In3GaAl3Sb7 (space group R3m) by PET-MAD-S 1.6 (machine-learned potential) => lowest optical phonon frequency at Γ (imaginary shown as negative) 22.60 cm⁻¹, Tr(κ_L)/3 at 300 K 11.22 W/m·K, κ_lat ⊥ c at 300 K 12.76 W/m·K, c-axis lattice thermal conductivity at 300 K 8.137 W/m·K, average κ_L at 300 K (isotopically pure) 11.34 W/m·K
RbNa2P (space group Fm-3m) by DFT (PBEsol) => lowest optical phonon frequency at Γ (imaginary shown as negative) 105.5 cm⁻¹, extraordinary minus ordinary refractive index 0.000
Sn6SiC (space group P3m1), (0001) plane strained biaxially by +0.75% by DFT (PBEsol) => lowest optical phonon frequency at Γ (imaginary shown as negative) 23.57 cm⁻¹
WRh2Ni (space group I4/mmm) by HSE06 hybrid DFT => lowest optical phonon frequency at Γ (imaginary shown as negative) 141.6 cm⁻¹